Simulation summary

Calculations on the (001) surface of MgAlB4 (No. 71) with DFT (r2SCAN) yield a specific surface energy of 1.8 J/m2. Calculations on Cs4Te3S3 (P21/m) with r2SCAN+rVV10 yield a maximum acousto-optical figure of merit n⁶p²/(ρv³) for longitudinal sound waves of 3520.47 10⁻¹⁵ s³/kg, a maximum Brillouin figure of merit n⁷p²/(ρv) of 4801.9 10⁻⁹ m² s/kg, a pressure dependence of the mean index of refraction d⟨n⟩/dP of 147.94 10⁻³ per GPa and a maximum stress-optic coefficient of 408.3 per TPa. With DFT (r2SCAN), we obtain for LiCaTiTaO6 (No. 86) a net magnetic moment μ of 0.0 Bohr magnetons per atom. With r2SCAN+rVV10, we obtain for ZnGa2SnAs4 (No. 82) an elastic shear modulus of 41 GPa and an elastic modulus of 104 GPa.